First-principles data

CsK₂HgF₆ [P2₁/c] | r²SCAN | average volume per atom: 20 Å3/atom
Pd₆Cu₅Se [Immm] | r²SCAN | average volume per atom: 14 Å3/atom